NbCuRhAl in P4mm
functional: PET-MAD-S 1.6 (machine-learned potential)
arithmetic mean of the Voigt and Reuss shear moduli: 75.73 GPa
isotropic Young's modulus in the Voigt–Reuss–Hill (VRH) scheme: 197.4 GPa
elastic stiffness c11: 272.8 GPa
elastic stiffness c12: 96.92 GPa
elastic stiffness c13: 136.2 GPa
elastic stiffness c33: 220.9 GPa

Ti3Au in I4/mmm, constrained to the Ti3Cu lattice
functional: rev-vdW-DF2
remark: doubtful
Fermi-surface average of vF: 1.942 10⁵ m/s

Li3Sb in Fm-3m, +1.2% shear strain between [110] and [001]
functional: HSE06
average nearest-neighbor distance: 2.804 Å
d_min(Sb–first shell): 2.803 Å
first-shell Sb bond distance (max.): 2.838 Å

Heusler Co2MnGa, [111] axis strained uniaxially by +1.5%
functional: PBEsol
near-Fermi-level density of states (DOS, window half-width ≈ 0.2 eV): 0.569 states/eV per atom
Fermi-surface average of vF: 1.891 10⁵ m/s
near-EF spin polarization: 73.94 %
max. atomic spin moment ms: 2.656 μ_B
strain energy per atom: 2.926 meV atom⁻¹
uniaxial stress σ (positive in tension): 5.432 GPa
experiment: unstrained Co2MnGa (L21, Fm-3m): ordered moment 3 μB (for Mn)

AuPd in I41/amd
functional: r²SCAN
calculated density: 15.56 g/cm3
average nearest-neighbor distance: 2.831 Å
lattice parameter a: 4.003 Å
unit cell dimension c: 8.079 Å
mean distance d_avg of the 12 nearest atoms from the Pd site: 2.839 Å

Zr5Sn3O16 in P1
functional: r²SCAN
V/N: 11.2 A^3/atom

chalcopyrite-type zinc tin antimonide
functional: HSE06
V/N: 31.7 A^3/atom

In4O5Te in C2/m
functional: PBEsol
remark: without LO-TO splitting
highest optical phonon frequency at Γ: 680 cm⁻¹

Al2PAs in P21/m
functional: r²SCAN
mean distance d_avg of the 4 nearest atoms from the Al site: 2.474 Å

In4BiSb3 in P-43m, +2.4% uniaxial strain along [001]
functional: optB88-vdW
strain energy per atom: 1.840 meV atom⁻¹
uniaxial stress σ (positive in tension): 0.704 GPa

Ba4N2HBr in R-3m, biaxial ε∥ = -0.75%, (0001) plane
functional: PBEsol
strain energy per atom: 0.707 meV atom⁻¹
average of the two in-plane principal stresses (tension taken as positive): -0.596 GPa

BeHgMg2Se4 in R3m, constrained to the BeHgMg2S4 lattice
functional: r2SCAN+D4
average ε∞: 5.679
mean long-wavelength refractive index: 2.383

Mg6Ga2N in Fm-3m
functional: PET-OMAD-S (machine-learned potential)
K0: 55 GPa

Al3As2Sb in P3m1
functional: MS2
hole conductivity effective mass (directional harmonic mean): 0.277 m₀

LaBrI2 in Cmcm
functional: HSE06+D3
remark: without LO-TO splitting
highest optical phonon frequency at Γ: 166 cm⁻¹

Ga5Al2P3Sb4 in R3m, -1.5% biaxial strain in the (0001) plane
functional: HSE12s+SOC
calculated band gap: 0.00 eV

Co2HfSi2 in I4/mmm, +1.5% biaxial strain in the (100) plane
functional: LDA
near-Fermi-level density of states (DOS, window half-width ≈ 0.2 eV): 0.530 states/eV per atom

B-Ta2O5 in C2/c, -1% biaxial strain in the (001) plane
functional: PBEsol
static εr: 30.8
experiment: unstrained Ta2O5 (phase not stated): static permittivity 25 (298 K, approximate)

CdGa4Bi4Se in R3m
functional: PBEsol
remark: without LO-TO splitting
highest optical phonon frequency at Γ: 221 cm⁻¹

NiO2F2 in P-1
functional: r2SCAN+rVV10
calculated band gap: 1.01 eV

LuZr2N3 in I4/mmm
functional: MACE-MPA-0 (machine-learned potential)
elastic stiffness c44: 123.1 GPa
Poisson's ratio (Hill): 0.235
longitudinal sound speed in the polycrystalline material: 6.917 km/s
speed of sound (shear waves, polycrystal): 4.069 km/s
elastic-constant Debye temperature TD: 579.5 K

rock-salt cadmium sulfide, biaxial ε∥ = +3%, (111) plane
functional: TM
strain energy per atom: 12.59 meV atom⁻¹
average of the two in-plane principal stresses (tension taken as positive): 3.470 GPa

YAg in P63/mmc
functional: PBEsol
calculated density: 6.305 g/cm3
average nearest-neighbor distance: 2.960 Å
lattice parameter a: 4.138 Å
unit cell dimension c: 6.990 Å
mean distance d_avg of the 8 nearest atoms from the Ag site: 3.094 Å

Sc6TaNbO2 in Fm-3m
functional: SevenNet-0 (machine-learned potential)
V/N: 17.9 A^3/atom